Simulation summary

wurtzite aluminum monophosphide [P6_3mc, #186], +1% biaxial strain in the (0001) plane
functional: HSE06@PBE
computed minimum direct band gap: 3.051 eV
measured: unstrained AlP (zincblende, F-43m): smallest direct gap 3.58 eV (300 K)